[r²SCAN+rVV10] (211) Al4SnSb2Te surface in I-42m, No. 121: surface formation energy = 0.78 J m⁻²
[r2SCAN meta-GGA] (211) Mn5Sn7 surface in I4mm, No. 107: surface formation energy = 0.73 J m⁻²
[r2SCAN meta-GGA] (10-11) ScPd6Si4 surface in P-6m2, No. 187: surface formation energy = 1.41 J m⁻²
[r2SCAN meta-GGA] (221) Hf5ZrN3 surface in C2/m, No. 12: surface formation energy = 2.17 J m⁻²
[r²SCAN+rVV10] (111) TlCdCl3 surface in Pnma, No. 62: surface formation energy = 0.36 J m⁻²
[r2SCAN meta-GGA] (211) alpha-Ta5Si3 surface: surface formation energy = 2.52 J m⁻²
[r2SCAN meta-GGA] (12-32) Nb3Mo3SnSi surface in R3, No. 146: surface formation energy = 2.45 J m⁻²
[r2SCAN meta-GGA] (110) face-centered cubic La surface: surface formation energy = 0.77 J m⁻²
[r2SCAN meta-GGA] ErPdSb in F-43m, (100) surface (remark: may be polar): surface formation energy = 1.21 J m⁻²
[r2SCAN meta-GGA] (100) GaSiO3 surface in I41/a, No. 88: surface formation energy = 0.90 J m⁻²
[r2SCAN meta-GGA] (001) ZrVW surface in Imma, No. 74: surface formation energy = 2.54 J m⁻²
[r2SCAN meta-GGA] (111) Zn(NO3)2 surface in Pa-3, No. 205: surface formation energy = 0.21 J m⁻²
[r2SCAN meta-GGA] Zn4Se3S in I-42m, (102) surface: surface formation energy = 0.45 J m⁻²
[r2SCAN meta-GGA] (111) Zr2RuOs surface in Fm-3m, No. 225: surface formation energy = 2.58 J m⁻²
[r2SCAN meta-GGA] (211) GaBP2 surface in I-42d, No. 122: surface formation energy = 1.38 J m⁻²
[r²SCAN+rVV10] (001) SbTeSe4 surface in P2/m, No. 10: surface formation energy = 0.18 J m⁻²
[r2SCAN meta-GGA] (20-1) Ca8PbZn7O16 surface in Cm, No. 8: surface formation energy = 0.84 J m⁻²
[r2SCAN meta-GGA] (210) HfTa4As4 surface in I4/m, No. 87: surface formation energy = 1.36 J m⁻²
[r2SCAN meta-GGA] tetragonal V2O(PO4), (213) facet: surface formation energy = 1.36 J m⁻²
[r2SCAN meta-GGA] Mo3Al2N in P4132, (310) surface: surface formation energy = 1.95 J m⁻²
[r2SCAN meta-GGA] (213) Rb3Ta(O2)4 surface in I-42m, No. 121 (remark: may be polar): surface formation energy = 0.41 J m⁻²
[DFT-LDA] Ti4AlC3 in P63/mmc, (10-11) surface: surface formation energy = 2.62 J m⁻²
[r2SCAN meta-GGA] (101) Ir3Si surface in I4/mcm, No. 140: surface formation energy = 2.46 J m⁻²
[r2SCAN meta-GGA] cubic NiP2 in Pa-3, (111) surface, no spin: surface formation energy = 1.43 J m⁻²